* N2 adsorbed on an Ir(111) slab already carrying 2.5 Me-amd per nm², 1.61 nm² cell, Me-amd: N,N'-dimethylacetamidinate: RPBE//rev-vdW-DF2 (remark: the same calculation in rev-vdW-DF2 missed its lab check on clean surfaces; the clean surface's cell may differ in width) change in adsorption energy from the clean surface (positive if weaker) 0.04 eV
* adsorbed hydrogen atom on a molybdenum (110) surface already bearing 2.3 acetylacetonate groups per square nanometer, 1.75 nm² cell, acac: acetylacetonate: r2SCAN+rVV10//rev-vdW-DF2 (remark: the same calculation in rev-vdW-DF2 missed its lab check on clean surfaces; the layer has a lower arrangement that the search missed; the clean surface's cell may differ in width) change in adsorption energy from the clean surface (positive if weaker) -0.07 eV
* HCHO adsorbed on Rh(111) precovered with 1.9 (MeCp) per nm², 1.57 nm² cell: optB88-vdW//rev-vdW-DF2 (remark: the same calculation in rev-vdW-DF2 missed its lab check on clean surfaces; the clean surface's cell may differ in width) change in adsorption energy from the clean surface (positive if weaker) 0.01 eV
* Ru(CO)4 adsorbed on Ru(0001) precovered with 7.9 NH per nm², 1.02 nm² cell: RPBE//rev-vdW-DF2 (remark: the same calculation in rev-vdW-DF2 missed its lab check on clean surfaces; a ligand is bound by another atom than usual; the layer rearranges into a higher form than its reference, and a lower one may exist; an adsorbed state may be short-lived; it may split as it lands) change in adsorption energy from the clean surface (positive if weaker) 1.31 eV